Computed values

compound  theory  remark  calculated E_g including tail states [eV]
amorphous gallium-tin oxide with a cation ratio of Ga:Sn = 1:1  DD-PBE0  a learned potential made the glass; larger cells give narrower gaps  3.62
amorphous quaternary In-Mg-Zn-O oxide, In:Mg:Zn = 3:1:2 by atom count  hybrid DFT (HSE06)  a learned potential made the glass; this method's gaps are too narrow, to judge by measurements; larger cells give narrower gaps  2.11